First-principles data

r2SCAN on HSE06 geometries run on 4H-carborundum, boron-boron pair (B_Si–B_Si), 4H polytype, charge -1, spin 1/2, on the hexagonal site of Si and the hexagonal site of Si, about C1 symmetry, nucleus: C with 4 Si at 1.88 to 1.89 Å, 2.96 Å from the atom with the most spin (remark: in a test radical the isotropic part was over 25% off the all-electron value) finished: isotropic ¹³C hyperfine coupling constant = 16.1 MHz, dipolar part of the ¹³C hyperfine interaction, (A∥ − A_iso)/2 = 4.10 MHz